Calculations on Cs₂TlRuCl₆ (Fm-3m) with r2SCAN+rVV10 yield a net moment of 0.10 μB per atom. Calculations on Y₂CoPt (Amm2) with DFT-r2SCAN yield a net moment of 0.00 μB per atom.